formula & symmetry & system & functional & remark & enthalpy of formation [eV per atom] & experiment \\
\hline
Hf6CSb & R-3, no. 148 & - & DFT-r2SCAN & - & -0.42 & - \\
B2Se3 & P3121, no. 152 & - & DFT (LDA) & - & 0.09 & - \\
SrMgLa2O5 & Immm, no. 71 & - & rSCAN & - & -3.34 & - \\
Pb3Cd2S5 & R3m, no. 160 & - & vdW-DF-C09 & doubtful: it includes the strain energy of another functional's geometry & -0.68 & - \\
Sr2OSe & P4/nmm, no. 129 & - & SevenNet-0 (machine-learned potential) & - & -2.34 & - \\
InGa2AlAs4 & P-42m, no. 111 & - & DFT-r2SCAN & - & -0.47 & - \\
HgZn2Cd2STe4 & P1 & P1 order with 50% unlike pairs & PET-OMat-S (machine-learned potential) & - & -0.42 & - \\
Zr4RuCo & I422, no. 97 & - & DFT-PBEsol & - & -0.32 & - \\
Li2ZnSn & F-43m & - & DFT (LDA) & - & -0.38 & - \\
NiAu5 & P2/m, no. 10 & - & DFT-PBEsol & - & 0.06 & - \\
Li4Co7O16 & P21 & - & r2SCAN+rVV10 & - & -1.40 & - \\
Ir2PbB2 & I4/mmm & - & DFT-HSE06 & doubtful: it includes the strain energy of another functional's geometry & -0.03 & - \\
ZrSiO4 & I41/amd & - & DFT-r2SCAN & - & -3.47 & formation enthalpy -2033.4 kJ/mol (zircon, 298 K) \\
PtBiSn6 & R-3, no. 148 & - & DFT-PBEsol & - & -0.12 & - \\
Ba2AgNiSb2 & P-6m2, no. 187 & - & GAM & - & -0.37 & - \\
BaIrCu2 & R-3m, no. 166 & - & DFT-PBEsol & - & 0.00 & - \\
Ir2BiAsS2 & P21, no. 4 & - & DFT-PBEsol & - & -0.42 & - \\
Fe6InSb & P4/mmm, no. 123 & - & PET-OMat-S (machine-learned potential) & - & 0.14 & - \\
Cr3Zn & Cmmm, no. 65 & - & DFT-HSE06 & - & 0.92 & - \\
ZnPb4SSe4 & I4/m, no. 87 & - & PET-MAD-S 1.6 (machine-learned potential) & - & -0.63 & - \\
Ni2Al3 & I4/mmm, no. 139 & - & DFT-r2SCAN & - & -0.55 & Ni2Al3 (hexagonal, P-3m1): formation enthalpy -282.4 kJ/mol, or -0.5854 eV/atom (298 K) \\
HfTiAsB & P63mc, no. 186 & - & revTPSS & - & -0.83 & - \\
Co2Si3 & P-4c2, no. 116 & - & DFT-PBEsol & - & -0.43 & - \\
Cr2FeGa & F-43m, no. 216 & - & PET-OMat-S (machine-learned potential) & - & 0.06 & - \\
Ba3Pb2Si2 & Immm, no. 71 & - & PET-OMat-S (machine-learned potential) & - & -0.41 & - \\
Mn6IrCo & P4/mmm & - & MACE-MPA-0 (machine-learned potential) & - & -0.12 & - \\
ZnAlAsSe & R3m, no. 160 & - & DFT-PBEsol & - & -0.55 & - \\
SnCdZn2O4 & P3m1, no. 156 & - & MACE-MPA-0 (machine-learned potential) & - & -1.29 & - \\
Sc2AuTl & P4/mmm, no. 123 & - & PET-MAD-S 1.6 (machine-learned potential) & - & -0.61 & - \\
MgCdCu3Ga & P63mc & - & MS0 & - & -0.23 & - \\
LuCuO2 & R-3m & - & DFT-r2SCAN & - & -2.60 & - \\
Y2C3N6 & C2/m & - & DFT-PBEsol & - & -0.85 & - \\